bond scission of adsorbed NHN that gives N2* and H* on molybdenum (110) | rev-vdW-DF2 | r(N···H) of the scissile bond in the transition structure 1.43 angstrom | abs(ν_imag) at the TS, rigid slab 1277 cm-1 | net adsorbate charge at the transition state from Bader analysis -1.39 e | zero-point energy correction to the forward activation energy -0.19 eV
reaction NH* → H* + N* on N-terminated ε-TaN(10-11) | rev-vdW-DF2 | r(N···H) of the scissile bond in the transition structure 1.46 angstrom | abs(ν_imag) at the TS, rigid slab 1283 cm-1 | net adsorbate charge at the transition state from Bader analysis -1.40 e | zero-point energy correction to the forward activation energy -0.15 eV
dissociation of adsorbed MoO2(NH3)Br2 into adsorbed MoO2(NH2)Br2 and H on Mo/N-terminated β-Mo2N(001) | rev-vdW-DF2 (remark: a much lower path may exist) | r(N···H) of the scissile bond in the transition structure 1.34 angstrom | abs(ν_imag) at the TS, rigid slab 1136 cm-1 | net adsorbate charge at the transition state from Bader analysis -1.41 e | zero-point energy correction to the forward activation energy -0.18 eV
reaction of adsorbed Ti(NH2)Cl4 to give adsorbed Ti(HCl)(NH)Cl3 on a slab of TiN(100) terminated by N/Ti | rev-vdW-DF2 | r(N···H) of the scissile bond in the transition structure 2.15 angstrom | dTS(Cl-H), forming bond 1.31 angstrom | abs(ν_imag) at the TS, rigid slab 143 cm-1 | net adsorbate charge at the transition state from Bader analysis -1.11 e | zero-point energy correction to the forward activation energy -0.17 eV
Langmuir–Hinshelwood step acac(a) + N2H4(a) → Hacac(a) + NH2NH(a) over Ru(0001), Hacac: acetylacetone (enol), acac: acetylacetonate | rev-vdW-DF2 (remark: close to its periodic image, so may depend on the cell's size) | r(N···H) of the scissile bond in the transition structure 1.43 angstrom | dTS(O-H), forming bond 1.16 angstrom | abs(ν_imag) at the TS, rigid slab 726 cm-1 | net adsorbate charge at the transition state from Bader analysis -1.05 e | zero-point energy correction to the forward activation energy -0.13 eV